{"formula": "a-InGaZnO (In:Ga:Zn = 1:3:2)", "case": "O atom (bonded to 3 In and 1 Zn; 3.48 Å from the defect) at interstitial H (charge +1; as a hydroxyl; nearest metals Zn at 2.4 Å, Zn at 2.5 Å, In at 2.6 Å, Zn at 2.7 Å and Zn at 3.0 Å)", "xc": "r2SCAN meta-GGA", "remark": "such values missed their lab check; a learned potential made the glass; the sign means little, as η is near 1", "¹⁷O quadrupole coupling constant (C_Q) [MHz]": 2.32, "η (EFG)": 0.91}
{"formula": "amorphous Si3N4 surface with 4.3 NH2 nm⁻² and 4.3 NH nm⁻²", "case": "inhibitor layer of trichloro(propyl)silane (bound by Si(nPr)Cl3 + H* → SiC3H7Cl2* + HCl), A = 1.16 nm² per cell", "xc": "r2SCAN+rVV10", "remark": "this method missed its lab check on layers' densities and losses; one patch of a glass that a learned potential made; sensitive to the site; the slab has a lower form", "coverage at saturation, defined by site exhaustion or by further molecules gaining over 0.8 eV less than the first [molecules per nm²]": 2.6}
{"formula": "gas-phase dissociation AlMe(nPr) → AlMe + nPr", "xc": "B2GP-PLYP-D3(BJ)//ωB97X-D3(BJ)", "remark": "not checked against measurements", "ΔE_diss(0 K) [eV]": 1.64}
{"formula": "free-standing (010) slab of monoclinic (P21/c) HfO2 with 6 cation layers", "case": "1 HCl adsorbed on each surface per 26 Å² cell", "xc": "PBEsol on r2SCAN+rVV10 geometries", "remark": "not checked against measurements", "E_surf (mean of both faces, relative to the crystal and free HCl at 0 K) [J/m²]": 0.74, "E − E_ref (ref.: bulk monoclinic P21/c with isolated HCl at 0 K) [meV per cation]": 202.3, "adsorption energy per HCl relative to the bare film (negative if favorable) [eV]": -1.217}
{"formula": "free-standing rutile (P42/mnm) SnO2(101) slab with 6 cation layers", "case": "each face with 1 O exchanged for NH per 27 Å²", "xc": "LDA on r2SCAN+rVV10 geometries", "remark": "not checked against measurements", "E_surf (mean of both faces, relative to the crystal and free NH3 and H2O at 0 K) [J/m²]": 1.99, "energy relative to the bulk rutile (P42/mnm) phase and free NH3 and H2O at 0 K [meV per cation]": 562.8, "formation energy per NH replacing one O of the pristine slab, using NH3 and producing H2O (negative if favorable) [eV]": 0.322}
{"formula": "zinc blende GaN with Mg on 12.5% of the cation sites and Si on 12.5% of the cation sites", "case": "stress-free, one quasi-random Ga36Mg6Si6N48 cell", "xc": "r2SCAN meta-GGA", "remark": "not checked against measurements", "lattice parameter a [Å]": 4.477}
{"formula": "reaction Ru(PhEt)(chd)(g) + 14 O2(g) → Ru(s) + 14 CO2(g) + 9 H2(g)", "case": "PhEt: ethylbenzene, chd: 1,3-cyclohexadiene", "xc": "r2SCAN+rVV10//rev-vdW-DF2", "remark": "this method missed its lab check, putting depositions too far uphill", "ZPE-uncorrected reaction energy (electronic energies only) [eV]": -53.68, "reaction Gibbs energy at 200 °C with all gaseous species at partial pressures of 1 bar [eV]": -59.32, "reaction Gibbs energy at 300 °C with all gaseous species at partial pressures of 1 bar [eV]": -60.23, "reaction Gibbs energy at 400 °C with all gaseous species at partial pressures of 1 bar [eV]": -61.17}
{"formula": "decomposition of surface-bound CHCHCHCC to surface-bound CHCHCC and CH on aluminum-terminated Al3Ta(110)", "xc": "r2SCAN+rVV10//rev-vdW-DF2", "remark": "the same calculation in rev-vdW-DF2 missed its lab check", "barrier height from the adsorbed reactant to the transition state [eV]": 1.74}